Simulation summary

According to r2SCAN+rVV10, SbSCl (Pnma) has a mean electron effective mass of 0.66 electron masses. At the PBEsol level, Si2C3 (I-4m2) (+2.4% uniaxial strain along [001], other dimensions held) shows a mean electron effective mass of 0.37 electron masses. At the PBEsol level, Al₂B₃N₄P (Imm2, orthorhombic) shows a mean electron effective mass of 0.50 electron masses. At the PBE level, mercury(II) sulfate (F4̄3m, cubic) (under an applied pressure of 2 GPa) shows a mean electron effective mass of 0.45 electron masses.